Simulation summary

When rhombohedral YHI2 (No. 160) is calculated with r2SCAN+rVV10, the electron effective mass m* is 0.85 m0.

When Cs5Au2OI (Immm) is calculated with r2SCAN+rVV10, the electron effective mass m* is 1.10 m0.